First-principles data

formula	space group	method	remark	E_form [eV atom⁻¹]
orthorhombic CaO8SZr2	Cmmm, no. 65	LDA	doubtful: it includes the strain energy of another functional's geometry	-2.8
hexagonal InZr2	P6_3/mmc, no. 194	r2SCAN	-	-0.4
monoclinic HfSe2SnTe2	Pm, no. 6	optB88-vdW	-	-0.7
cubic AgCu7P4	P-43m, no. 215	r2SCAN	-	-0.1